DFT results

Calculations on the Rh-Ni-Cu compound Rh₄NiCu (P3m1) (-0.8% uniaxial strain parallel to [0001]) with r²SCAN yield a net magnetic moment of 0.7 μB per atom.
With PBEsol+SOC, we obtain for calcium ruthenium zinc oxide (Ca₂RuZnO₆) (I4/m) a net magnetic moment of 0.2 μB per atom.
Calculations on the Ti-Nb-Mn compound TiNbMn₂ (P4/mmm) (at the lattice parameters of HfNbMn₂) with MGGAC (remark: doubtful) yield a net magnetic moment of 0.2 μB per atom.
With LAK, we obtain for the Ni-Au-Pd-Ag compound NiAuPd₃Ag (P6̄m2) a net magnetic moment of 0.2 μB per atom.
With r²SCAN, we obtain for Nb2Co (P-3m1) (-1% biaxial strain in the (0001) plane) a net magnetic moment of 0.4 μB per atom.
Calculations on the Co-Ir-Ni-Al compound Co₂Ir₃NiAl₆ (Pm) (at the lattice parameters of Co₂Cu₃NiAl₆) with GGA-PBEsol yield a net magnetic moment of 0.1 μB per atom.
Calculations on the Mn-Fe-Ni compound MnFeNi₆ (P4/mmm) with GGA-PBEsol yield a net magnetic moment of 1.2 μB per atom.
With GAM, we obtain for Co5Pd2 (Immm) (spins ferromagnetic) a net magnetic moment of 1.4 μB per atom.
Calculations on PuGa (Pm-3m) with GGA-PBEsol yield a net magnetic moment of 2.8 μB per atom.
Calculations on palladium nickel selenide (Pd₉Ni₂Se) (P4/mmm) with r²SCAN (remark: doubtful) yield a net magnetic moment of 0.4 μB per atom.
With r²SCAN, we obtain for titanium manganese cadmium carbide (Ti₂MnCdC) (I4/mmm) (at the lattice parameters of Sc₂MnCdC) a net magnetic moment of 0.2 μB per atom.
Calculations on magnesium molybdenum fluoride (MgMoF₆) (Fm3̄m) with LDA yield a net magnetic moment of 0.2 μB per atom.
Calculations on Mn6Co7 (R-3m) with v2-sregTM (remark: doubtful) yield a net magnetic moment of 1.8 μB per atom.
Calculations on the Fe-Co-Pt compound Fe₂Co₃Pt (P3̄m1) (+2.4% uniaxial strain parallel to [0001]) with GGA-PBEsol yield a net magnetic moment of 1.8 μB per atom.
Calculations on manganese gallium sulfide (Mn₂Ga₂S₅) (P3̄m1) (FM ordering) with rev-vdW-DF2 yield a net magnetic moment of 1.0 μB per atom.
Calculations on titanium chromium nitride (Ti₄CrN₄) (I4/m) with r2SCAN+rVV10 yield a net magnetic moment of 0.1 μB per atom.